Calculated properties

formula; case; method; remark; result
HF-induced Si–Cl bond rupture in SiCl(OH)2-Cl in aqueous media; microsolvated by 3 extra waters, 1 mol/L etchant, associative route; r2SCAN-D4/SMD//B3LYP-D4; this method missed its lab check; "G_rel of the reactant complex (RC) at 25 °C, with the infinitely separated reactants set to zero 9.2 kJ/mol; ΔG‡(TS1) relative to separated reactants (Si–F formation + 2 H transfers, 25 °C) 41.2 kJ/mol; free energy ΔG of the reaction intermediate referenced to infinitely separated reactants (adduct, 25 °C) -7.8 kJ/mol; relative free energy of TS2 at 25 °C (Si-Cl cleavage, separated reactants taken as zero) -4.9 kJ/mol; G(product complex) − G(separated reactants) at 25 °C -43.7 kJ/mol"
H2F3⁻-induced splitting of Si(GeH3)(OH)2-GeH3 (SiGe model cluster) at its Si–Ge bond under aqueous conditions; microsolvated by 3 extra waters, 1 mol/L etchant, associative route; ωB97M-V/C-PCM//B3LYP-D4; this method missed its lab check; "G_rel of the reactant complex (RC) at 25 °C, with the infinitely separated reactants set to zero 16.5 kJ/mol; Gibbs free energy of the first transition state (Si-F bond formation and H transfer) relative to the separated reactants at 25 °C 47.8 kJ/mol; free-energy difference at 25 °C (first intermediate, an adduct, minus separated reactants) 26.7 kJ/mol; ΔG‡ of TS2 (2 H transfers) measured from the separated reactants at 25 °C 37.3 kJ/mol; G(INT2, adduct) − G(separated reactants) at 25 °C 33.6 kJ/mol; ΔG(TS3, Si–Ge cleavage) vs. separated reactants at 25 °C 34.1 kJ/mol"
Si–Ge bond oxidation in SiH(OH)2-GeH3 (SiGe cluster model) by aqueous H2O2; multistep oxidation in 1 M etchant with 3 extra explicit solvent waters; PBE0-D3(BJ)/SMD//B3LYP-D4; this method missed its lab check; "G_rel of the reactant complex (RC) at 25 °C, with the infinitely separated reactants set to zero 18.1 kJ/mol; free-energy difference at 25 °C (first intermediate, an adduct, minus separated reactants) 74.7 kJ/mol; G(INT2, adduct) − G(separated reactants) at 25 °C 52.3 kJ/mol; Gibbs energy of the third transition state relative to the separated reactants (Ge-O forms, Si-Ge breaks, O-O breaks and H transfer, 25 °C) 75.8 kJ/mol; G(product complex) − G(separated reactants) at 25 °C -445.5 kJ/mol"
cleavage of the Si–Si bond in the Si cluster model Si(SiH3)2(OH)-SiH3 by HF in water; microsolvated by 2 extra waters, 1 mol/L etchant, associative route; ωB97M-V/C-PCM//B3LYP-D4; this method missed its lab check; "G_rel of the reactant complex (RC) at 25 °C, with the infinitely separated reactants set to zero 24.3 kJ/mol; ΔG‡(TS1) relative to separated reactants (Si–F formation + 2 H transfers, 25 °C) 82.5 kJ/mol; free energy ΔG of the reaction intermediate referenced to infinitely separated reactants (adduct, 25 °C) 79.8 kJ/mol; G_rel of TS2 (Si–Si scission + 2 H transfers, 25 °C, zero at isolated reactants) 120.6 kJ/mol; G(product complex) − G(separated reactants) at 25 °C -83.7 kJ/mol"
In-N bond-breaking step in wet etching of InN (modeled by the In(OH)F(H2O)-NHIn(OH)2(H2O) cluster) by liquid water; +3 explicit H2O, pure H2O, hydrolysis; LC-ωPBE-D3(BJ)/SMD//B3LYP-D4; "this method missed its lab check; includes the metal's uptake of water; the metal may hold too few waters; forms with a further bridge, which can be much lower, were left out"; "G_rel of the reactant complex (RC) at 25 °C, with the infinitely separated reactants set to zero -26.1 kJ/mol; Gibbs free energy of activation for In–N bond cleavage at 25 °C relative to the separated reactants 42.4 kJ/mol; G(product complex) − G(separated reactants) at 25 °C -43.3 kJ/mol"
acetic acid-induced Hf–O scission in Hf(OH)3-OHf(OH)3 (a cluster mimicking HfO2) in aqueous medium; 1 M etchant, 3 more waters treated explicitly, bond from the metal to the incoming group forms first; ωB97M-V/C-PCM//B3LYP-D4; "this method missed its lab check; includes the metal's uptake of water; the metal may hold too few waters; forms with a further bridge, which can be much lower, were left out"; "G_rel of the reactant complex (RC) at 25 °C, with the infinitely separated reactants set to zero -131.4 kJ/mol; ΔG‡(TS1) vs. separated reactants (Hf–O formation, 25 °C) -105.1 kJ/mol; relative Gibbs energy of intermediate 1 (bond intact, new group other than H2O on the metal center, 25 °C, separated reactants = 0) -188.3 kJ/mol; Gibbs free energy change at 25 °C from the separated reactants to the second intermediate, with the bond intact and a new non-water ligand on the metal center -127.6 kJ/mol; ΔG(TS3, Hf–O cleavage) vs. separated reactants at 25 °C -119.9 kJ/mol; G(product complex) − G(separated reactants) at 25 °C -134.0 kJ/mol"
aqueous cleavage of the Si-O bond of SiF3-OSi(CH3)3 (a cluster model of a silylated oxide or low-k film) by acid hydrolysis with H3O⁺; microsolvated by 3 extra waters, 1 mol/L etchant, associative route; r2SCAN-D4/SMD//B3LYP-D4; this method missed its lab check; "G_rel of the reactant complex (RC) at 25 °C, with the infinitely separated reactants set to zero 36.6 kJ/mol; free-energy difference at 25 °C (first intermediate, an adduct, minus separated reactants) 52.5 kJ/mol; G_rel of the 2nd TS (H transfer, 25 °C, reference: reactants at infinite separation) 70.5 kJ/mol; G(INT2, adduct) − G(separated reactants) at 25 °C 59.0 kJ/mol; G(TS3, H transfer) − G(isolated reactants) at 25 °C 57.7 kJ/mol; G(product complex) − G(separated reactants) at 25 °C 52.4 kJ/mol"
Si nitride Si-N bond cleavage by H2F3⁻ (Si(OH)3-N(SiH3)2 cluster, aqueous phase); microsolvated by 3 extra waters, 1 mol/L etchant, associative route; PBE0-D3(BJ)/SMD//B3LYP-D4; this method missed its lab check; "G_rel of the reactant complex (RC) at 25 °C, with the infinitely separated reactants set to zero 6.0 kJ/mol; ΔG‡(TS1) vs. separated reactants (Si–F formation, 25 °C) 56.5 kJ/mol; free-energy difference at 25 °C (first intermediate, an adduct, minus separated reactants) 42.2 kJ/mol; G_rel of the 2nd TS (H transfer, 25 °C, reference: reactants at infinite separation) 58.9 kJ/mol; G(INT2, adduct) − G(separated reactants) at 25 °C 22.7 kJ/mol; ΔG(TS3, Si–N cleavage) vs. separated reactants at 25 °C 25.4 kJ/mol"